Simulation summary

Ca2SnSiTe6 (space group P-1)
functional: r²SCAN
ΔH_f: -0.82 eV/atom

Sc7Si3 (space group I4/mcm, No. 140)
functional: r²SCAN
volumetric mass density: 3.14 g/cm³
energy relative to competing phases: 54 meV/atom
cohesive energy E_c: 4.81 eV/atom
electronic DOS g(E_F): 0.47 per eV per atom